Computed values

compound & space group & case & functional & remark & result \\
\hline
CsCl-type RuSi & Pm-3m & -2.4% uniaxial strain along [111] & DFT (PBEsol) & - & density of states within about 0.2 eV of the Fermi level 0.102 states/eV per atom; energy relative to the unstrained cell 5.688 meV/atom; uniaxial stress, positive in tension -6.403 GPa \\
CsPSSe2 & Immm & +1.6% uniaxial strain along [100] & r2SCAN meta-GGA & - & energy relative to the unstrained cell 0.645 meV/atom; uniaxial stress, positive in tension 0.364 GPa \\
TaNb2Ru6Pt3 & C2/m, No. 12 & - & MACE-MPA-0 (machine-learned potential) & - & formation energy -0.4 eV per atom \\
BeO (beryllium oxide) & P4_2/mnm, No. 136 & pressurized to 10 GPa & r2SCAN meta-GGA & - & change in volume -4.350 % \\
Be3P2 (beryllium phosphide) & P6_3/mmc, No. 194 & - & DFT (PBEsol) & without LO-TO splitting & highest zone-center phonon frequency 728 cm⁻¹ \\
CuAgGe4P6 & Cm, No. 8 & - & DFT (PBEsol) & - & longitudinal speed of sound in a polycrystal 5.574 km/s; transverse speed of sound in a polycrystal 3.080 km/s; elastic Debye temperature 377.5 K \\
YZr2Rh3 & P4/mmm, No. 123 & - & MS-B86bl & - & volume 19 Å³ per atom \\
ordered Sr0.5Ca0.5AuP & P-3m1, No. 164 & - & DFT (PBEsol) & - & volume 21 Å³ per atom \\
LuWO4 & P2/c, No. 13 & +0.8% equibiaxial strain in (010) & HSE06 hybrid DFT & - & density of states within about 0.4 eV of the Fermi level 0.223 states/eV per atom; energy relative to the unstrained cell 1.328 meV/atom; mean in-plane stress, positive in tension 2.193 GPa \\
Cd2STe & Pmn21 & at 0.5 GPa & DFT (PBEsol) & - & lowest optical phonon at the zone centre (negative if imaginary) 30.49 cm⁻¹ \\
RaNaSF & P4/nmm & - & HSE06 hybrid DFT & - & calculated band gap 4.0 eV \\
VFeIrPt & Pmmm & - & vdW-DF2 & doubtful & formation energy -0.4 eV per atom \\
Si3GeSn2 & P3m1, No. 156 & - & DFT (PBEsol) & - & elastic constant C33 137.0 GPa; elastic constant C44 36.92 GPa; Poisson's ratio (Hill average) 0.241; Vickers hardness (empirical estimate) 6.182 GPa; longitudinal speed of sound in a polycrystal 5.250 km/s; transverse speed of sound in a polycrystal 3.066 km/s \\
ZrGeO4 (zirconium germanate) & I4_1/a, No. 88 & - & HSE06 hybrid DFT & - & lowest optical phonon at the zone centre (negative if imaginary) 170.8 cm⁻¹ \\
W2Cr3Si & Amm2, No. 38 & - & optB88-vdW & doubtful: it includes the strain energy of another functional's geometry & formation energy 0.0 eV per atom \\
Cd5ZnS2Te4 & P3m1, No. 156 & - & DFT (PBEsol) & - & elastic constant C44 13.02 GPa; Poisson's ratio (Hill average) 0.349; longitudinal speed of sound in a polycrystal 3.494 km/s; transverse speed of sound in a polycrystal 1.685 km/s; elastic Debye temperature 181.9 K \\
LaPdZnSi2 & I-4m2, No. 119 & - & r2SCAN+SOC & - & volume 18 Å³ per atom \\
LiCdSeI & R3m, No. 160 & - & PBEsol+D3 & - & calculated band gap 1.4 eV \\
NbIn3 & I4/mmm, No. 139 & - & DFT (PBEsol) & - & elastic Debye temperature 318.2 K \\
MgCd2C3N6 & C2/m, No. 12 & - & r2SCAN meta-GGA & - & calculated band gap 2.9 eV \\
Fe3InSn2 & P6/mmm, No. 191 & - & PBEsol+DMFT & not the ground state & calculated band gap 0.0 eV \\
YNiAs & P-6m2, No. 187 & - & DFT (PBEsol) & - & density 6.937 g/cm³; mean distance to the nearest neighbour 2.538 Å; lattice constant a 3.990 Å; lattice constant c 3.864 Å; mean distance from the As site to its 3 nearest neighbours 2.304 Å \\
MgPb2S2Se & Immm, No. 71 & - & DFT-LDA & doubtful: the gap is so narrow that the bands may be inverted & hole mass (harmonic mean over directions) 0.216 m_e \\
LuCoH6 & R-3m & - & r2SCAN meta-GGA & without LO-TO splitting & highest zone-center phonon frequency 2080 cm⁻¹ \\